| Compound | Symmetry | Method | Remark | Electronic density of states near the Fermi level (within about 0.4 eV) [states/eV per atom] | Spin polarization near EF [%] | Maximum atom-resolved spin moment [μ_B] |
|---|---|---|---|---|---|---|
| Mn6Ge2P | P-62m | DFT (PBEsol) | doubtful: it relaxed to a cell whose proportions differ from the given one's by over 8% | 0.843 | 43.91 | 2.631 |